[r2SCAN] CaMg5Cu2 (Immm), (010) surface, 12.3 Å film: mean distance to the nearest neighbour = 2.733 Å, distance between the film's outermost nuclei = 11.22 Å, shortest distance between two atoms = 2.629 Å
[r2SCAN] LiMgH3 (R-3): electron effective mass = 0.52 m_e
[r2SCAN] ordered In0.875Ga0.125As0.5Sb0.5 (Pm): lattice constant a = 7.706 Å, lattice constant b = 4.436 Å, lattice constant c = 14.75 Å
[HSE12] BiAuPdPt (F-43m), neutral palladium vacancy defect, periodic cell with 32 atoms (remark: doubtful): density of states within about 0.4 eV of the Fermi level = 0.287 states/eV per atom
[r2SCAN] ordered GaP0.5Sb0.5 (I-42d), germanium atom occupying a phosphorus lattice site, 1-in-10 replacement: lattice constant a = 5.808 Å, lattice constant c = 11.52 Å, mean distance from the doped site to its 4 nearest neighbours = 2.426 Å, change in volume per atom = 0.644 %
[PBEsol+DMFT] Cu3Ni3Co (Imm2): largest lasting moment of a d shell in the paramagnet = 1.218 μB, largest instantaneous moment of a d shell = 1.704 μB, mass enhancement of the quasiparticles = 2.729
[HSE06] AlFe2CrB4 (Pmmm), germanium atom occupying an aluminum lattice site, 1-in-4 replacement (remark: doubtful: it includes the strain energy of another functional's geometry): substitution energy = 1.17 eV
[LDA] Ga4Ir2Sc(0001) surface (R-3m), 6.9 Å thin film: density of states within about 0.2 eV of the Fermi level = 0.613 states/eV per atom